[revPBE] Pb2ZrTiO6 in Pmm2 (remark: doubtful: it includes the strain energy of another functional's geometry): formation enthalpy = -2.25 eV per atom
[MACE-MPA-0 (machine-learned potential)] CNNi8 in P4/mmm: formation enthalpy = 0.11 eV per atom
[PBE] HfSi5C3Ge3 in P3m1 (remark: doubtful: it includes the strain energy of another functional's geometry): formation enthalpy = 0.10 eV per atom
[MACE-MPA-0 (machine-learned potential)] CaO6PbTi2 in I4mm: formation enthalpy = -2.87 eV per atom
[PBEsol] BiFSe2Sr, 2D sheet: formation enthalpy = -1.73 eV per atom
[RPBE] orthorhombic SeSn in Pnma (remark: doubtful: it includes the strain energy of another functional's geometry): formation enthalpy = -0.35 eV per atom [measured: formation enthalpy -88.7 kJ/mol (298.15 K)]
[SCAN] MoO12W3 in I4mm (remark: doubtful: it includes the strain energy of another functional's geometry): formation enthalpy = -2.21 eV per atom
[PW91] O4TiV in Pc (remark: doubtful: it includes the strain energy of another functional's geometry): formation enthalpy = -2.81 eV per atom
[SevenNet-0 (machine-learned potential)] CNaPt3 in P6/mmm: formation enthalpy = 0.04 eV per atom
[SevenNet-0 (machine-learned potential)] Ti2VCN2 in P-3m1: formation enthalpy = -1.25 eV per atom
[r2SCAN] O5TaV in I4mm: formation enthalpy = -2.60 eV per atom
[PBEsol] KLaO4W in I4mm (remark: doubtful: it includes the strain energy of another functional's geometry): formation enthalpy = -2.38 eV per atom
[PBE] La6Ni6As17 in I-43m: formation enthalpy = -0.77 eV per atom
[r2SCAN] KLaO6Ti2 in Pmm2: formation enthalpy = -3.38 eV per atom
[PBEsol] MoSi2-type Ni2Ta (remark: doubtful: it includes the strain energy of another functional's geometry): formation enthalpy = -0.34 eV per atom
[PBE+D3(BJ)] MoS2Se2W in P-6m2: formation enthalpy = -0.80 eV per atom
[PET-OMat-S (machine-learned potential)] Ti3TaSi8 in C222: formation enthalpy = -0.54 eV per atom
[PBE] SnSi9 in R3m: formation enthalpy = 0.07 eV per atom
[PBE+D3(BJ)] As5Ga4In in R3m: formation enthalpy = -0.29 eV per atom
[AM05] GeSi7Ti8 in P2/m (remark: doubtful: it includes the strain energy of another functional's geometry): formation enthalpy = -0.63 eV per atom
[LDA] Ta2O5 in I4/mmm (remark: doubtful: it includes the strain energy of another functional's geometry): formation enthalpy = -2.98 eV per atom [measured: Ta2O5 (phase not stated): formation enthalpy -2048 kJ/mol, or -3.032 eV/atom (298 K)]
[PBE] GeSi4C5 in R3m: formation enthalpy = -0.13 eV per atom
[r2SCAN+rVV10] Ga2Ge2Te5 in P-3m1 (remark: doubtful: it includes the strain energy of another functional's geometry): formation enthalpy = -0.13 eV per atom
[PBE] CdZnSe2 in P3m1: formation enthalpy = -0.64 eV per atom